Calculated properties

Within r²SCAN+rVV10, a full inhibitor layer of acetic acid (bound by AcOH + OH* → C2H3O2* + H2O) on native cobalt oxide, modelled as wurtzite CoO(0001) with 5.7 bridging OH/nm² (inhibitor coverage 5.7 nm⁻² (molecules), 1.40 nm² cell) is found to have a HOMO level of the slab relative to vacuum of -3.92 eV and an energy of the slab's lowest empty electronic level with the vacuum level at zero of -2.89 eV.
Within HSE06//r²SCAN+rVV10, HCl/hydroxylated m-HfO2(001), θ(HCl) = 0.9 nm⁻², bridging OH before adsorption 7.6 nm⁻² (1.05 nm² surface cell) is found to have a slab VBM vs. vacuum of -7.78 eV and a lowest empty electronic level of the slab, measured from vacuum of -1.95 eV.
monolayer MoS2 with 5.7 H per nm² adsorbed (1.40 nm² surface cell) was studied in HSE06//r²SCAN+rVV10 (remark: this coverage is unstable against its neighbours, or a lower structure was missed), where its slab VBM vs. vacuum equals -4.47 eV and its lowest empty electronic level of the slab, measured from vacuum equals -3.81 eV.
Within r²SCAN+rVV10, the etch step (*N)2(*NH)SnF + HF(g) + H2O(g) → (*N)2SnF2···*NH2 + H2O(g) (HF adding across the Sn-N back bond (to *NH), with H2O as the proton's relay; Sn in place of the reacting Si atom) on β-Si3N4(0001) surface with 6.0 NH2 groups and 6.0 NH groups per nm² (1.50 nm² surface cell) is found to have a top of the slab's occupied states relative to vacuum at the end of the step, with any evolved gas removed of -4.70 eV, a slab LUMO energy vs. vacuum after reaction, with any gas-phase product removed of -1.01 eV and an outward dipole difference per cell, μ_final − μ_initial, between the surfaces after and before the step, with any gaseous product desorbed of -0.13 e Å.
The etch step (*Si)SiCl3 + HCl(g) → *SiH + SiCl4(g) (HCl breaking the last Si-Si back bond; once the site has reacted with 2 HCl) on H-Si(110) surface with each top Si atom singly terminated (1.25 nm² surface cell) was studied in r²SCAN+rVV10 (remark: its k-points omit Γ, so the gap may be too wide), where its pre-reaction highest occupied energy level of the slab with respect to vacuum equals -5.80 eV and its LUMO level of the slab before the etch step (E_vac = 0) equals -4.13 eV.
Within r²SCAN+rVV10, a neutral C atom on Si's site in clean Si(001)-2×1, strained by −1.5% in its plane (2.29 nm² cell) (remark: its k-points omit Γ, so the gap may be too wide) is found to have a highest occupied level of the slab (with C in the top atomic layer, relative to vacuum) of -5.27 eV, a lowest unoccupied level of the slab (with C in the top atomic layer, relative to vacuum) of -4.66 eV, a highest occupied level of the slab (with C in the second atomic layer, relative to vacuum) of -5.31 eV and a lowest unoccupied level of the slab (with C in the second atomic layer, relative to vacuum) of -4.73 eV.
Within r²SCAN+rVV10, the etch step (*Ge)3GeF + HCl(g) → (*Ge)2GeClF + *GeH (HCl breaking the Ge-Ge back bond) on H-Ge(111) surface with each top Ge atom singly terminated (1.25 nm² surface cell) (remark: its k-points omit Γ, so the gap may be too wide) is found to have a pre-reaction highest occupied energy level of the slab with respect to vacuum of -4.99 eV and a LUMO level of the slab before the etch step (E_vac = 0) of -3.50 eV.
The etch step (*O)2SiF2 + CF2(g) → (*O)SiF2-CF2-*O (CF2 inserting into the Si-O back bond) on amorphous SiO2 with 4.1 × 10¹⁴ F atoms/cm² (1.45 nm² cell, site where one silicon atom initially has bonds of 1.56 and 1.58 Å to fluorine and 1.60 and 1.61 Å to oxygen and loses the 1.61 Å bond) was studied in r²SCAN+rVV10 (remark: one edge is a state of the slab's back; one patch of a glass that a learned potential made; one site of one small amorphous model; the surface is metastable, as it has a lower form), where its pre-reaction highest occupied energy level of the slab with respect to vacuum equals -8.84 eV and its LUMO level of the slab before the etch step (E_vac = 0) equals -2.35 eV.
A neutral Sn atom on Si's site in H-covered Si(001)-2×1, strained by +1.5% in its plane (2.44 nm² cell) was studied in r²SCAN+rVV10 (remark: its k-points omit Γ, so the gap may be too wide), where its highest occupied level of the slab (with Sn in the top atomic layer, relative to vacuum) equals -5.00 eV, its lowest unoccupied level of the slab (with Sn in the top atomic layer, relative to vacuum) equals -3.73 eV, its highest occupied level of the slab (with Sn in the second atomic layer, relative to vacuum) equals -5.00 eV and its lowest unoccupied level of the slab (with Sn in the second atomic layer, relative to vacuum) equals -3.73 eV.
Within r²SCAN+rVV10, initially clean monoclinic ZrO2(-111) with 5.3 HCl per nm² adsorbed (1.33 nm² surface cell) (remark: a rebuilt layer, which a real surface needn't reach) is found to have a slab VBM vs. vacuum of -7.86 eV and a lowest empty electronic level of the slab, measured from vacuum of -4.01 eV.
The etch step (*Si)2(*SiH)Ge(OH) + H2O(g) → (*Si)2Ge(OH)2 + *SiH2 (H2O breaking the Ge-Si dimer bond) on Si0.5Ge0.5(100)-2×1 with one H saturating the dangling bond of each dimer atom (Ge center, neighbors before reaction O (1.81 Å), Si (2.40 Å), Si (2.42 Å) and Si (2.46 Å), scission of the 2.46 Å bond, 1.22 nm² cell) was studied in r²SCAN+rVV10 (remark: its k-points omit Γ, so the gap may be too wide; one random arrangement of the alloy), where its pre-reaction highest occupied energy level of the slab with respect to vacuum equals -5.10 eV and its LUMO level of the slab before the etch step (E_vac = 0) equals -3.44 eV.
The etch step *Al + *OH + HBr(g) → *Al-Br + H2O(g) (HBr turning OH into H2O; once the site has reacted with 1 HBr) on bare α-Al2O3(0001) (1.37 nm² cell) was studied in r²SCAN+rVV10, where its pre-reaction highest occupied energy level of the slab with respect to vacuum equals -6.95 eV, its LUMO level of the slab before the etch step (E_vac = 0) equals -1.95 eV and its change in the slab's outward dipole per simulation cell on going from the unreacted surface to the saddle point equals 0.10 e Å.